We ran PBEsol on Al2BaSiSe6 (P1, #1) (under biaxial strain of +2.4% in the (010) plane) and found that its computed minimum vertical band gap is 2.353 eV.